With DFT (LDA), we obtain for a (10$\bar{1}$0)-oriented surface of GaN (8.4 Å film) a VBM depth below vacuum of 6.02 eV. As measured, GaN (P63mc) has an ionisation energy of 7.5 eV (p-type; sum of electron affinity and band gap).
With rVV10, we obtain for the $\mathrm{Ge_{Bi}}$ defect (next to 2 S and 4 Te) in Bi$_4$Sb$_2$STe$_8$ (P$\bar{1}$) (1 in 8) a substitution energy E$_{sub}$ of 0.63 eV.
Calculations on ZrNb$_3$C$_4$ (R$\bar{3}$m) with DFT (PBEsol) yield an average volume per atom of 11.4 Å³ per atom.
With DFT (PBEsol), we obtain for a (11$\bar{2}$0)-oriented surface of wurtzite InSb (9.2 Å film) an avg. NN distance r$_{NN}$ of 2.803 Å, a film thickness t from the outermost nuclear positions of 7.441 Å and a min. internuclear distance of 2.789 Å.
With DFT (PBE), we obtain for a neutral As-on-Nb antisite in NbAs2 (I4/mmm) (27-atom cell) a density of states N(E) averaged over approximately E$_F$ ± 0.4 eV of 0.435 states/eV per atom.
Calculations on CuZnS$_2$ (P3m1) with PBE+D4 (remark: doubtful: it includes the strain energy of another functional's geometry) yield an E$_{form}$ of -0.53 eV per atom.
Calculations on a (010)-oriented surface of CdHgZnTe$_3$ (Imm2) (4.6 Å film) with DFT (LDA) yield a calculated direct band gap of 1.493 eV.
Calculations on a (111)-oriented surface of PtCu$_3$ (Pm$\bar{3}$m) (10.8 Å film) with DFT (PBE) yield a density of states N(E) averaged over approximately E$_F$ ± 0.2 eV of 0.381 states/eV per atom.
Calculations on SnSiGe2 (Pm) with DFT (LDA) yield an E$_{form}$ of 0.07 eV per atom.
Calculations on a two-dimensional structure of MoReS$_4$ (C2/m) (2 layers) with DFT (PBE) yield a vacuum work function of 4.24 eV.
With DFT (LDA), we obtain for the $\mathrm{C_{i}}^{0}$ defect in ZrNbC$_2$ (R$\bar{3}$m) (28-atom cell) a density of states N(E) averaged over approximately E$_F$ ± 0.4 eV of 0.271 states/eV per atom.
With DFT (PBE), we obtain for a (110)-oriented surface of Ni$_2$MnFe (P4/mmm) (3.7 Å film) (remark: doubtful) a density of states N(E) averaged over approximately E$_F$ ± 0.2 eV of 0.956 states/eV per atom and a spin polarization around the Fermi energy of -49.84 %.